DFT results

GaInS2Te (#44), (010) face, 11.2-Å-thick slab; SevenNet-0 (machine-learned potential) (remark: doubtful: the cell's symmetry or starting geometry may have kept it from a lower structure); E_surf 0.42 J m-2